First-principles data

Fe$_{6}$Ga (R$\bar{3}$m, rhombohedral) was studied in HSE, where its density of states N(E) averaged over approximately E$_{F}$ ± 0.2 eV equals 0.442 states/eV per atom, its spin polarisation near the Fermi level equals -48.01 % and its maximum spin magnetic moment on a single atom equals 3.013 Bohr magnetons.
Hf$_{2}$ZrC$_{2}$N(11$\bar{2}$0) surface (P3m1, trigonal) (t$_{film}$ = 9.8 Å) was studied in DFT-LDA, where its density of states N(E) averaged over approximately E$_{F}$ ± 0.2 eV equals 0.323 states/eV per atom.
Within HSE12+SOC, a (110)-oriented slab of HfTiNbSn (roughly 12 angstroms thick) is found to have a density of states N(E) averaged over approximately E$_{F}$ ± 0.2 eV of 0.549 states/eV per atom.
Mn$_{3}$Fe(100) surface (I4/mmm, tetragonal) (t$_{film}$ = 3.5 Å) was studied in HSE, where its density of states N(E) averaged over approximately E$_{F}$ ± 0.2 eV equals 0.319 states/eV per atom, its spin polarisation near the Fermi level equals -0.93 % and its maximum spin magnetic moment on a single atom equals 4.057 Bohr magnetons.
Within optPBE-vdW, a (010) film of TlCdSb (about 10 Å thick, with Hg for the outermost Tl) is found to have a density of states N(E) averaged over approximately E$_{F}$ ± 0.2 eV of 0.437 states/eV per atom.
Within r²SCAN, the (100) surface of V8Ni (I4/mmm) (4.3 Å film) (remark: doubtful: the cells may be in different spin or electronic states, so their differences needn't come from the stated change) is found to have a density of states N(E) averaged over approximately E$_{F}$ ± 0.2 eV of 1.280 states/eV per atom.
Within SOGGA, Pt$_{2}$CuZn(100) surface (I4/mmm, tetragonal) (t$_{film}$ = 7.9 Å) is found to have a density of states N(E) averaged over approximately E$_{F}$ ± 0.2 eV of 0.471 states/eV per atom.
A (100)-oriented slab of Sc$_{3}$PdO (approximately 9 Å thick, indexed in the ordered unit cell, with Lu on the outermost Sc sites) was studied in GGA-PBEsol, where its density of states N(E) averaged over approximately E$_{F}$ ± 0.2 eV equals 0.898 states/eV per atom.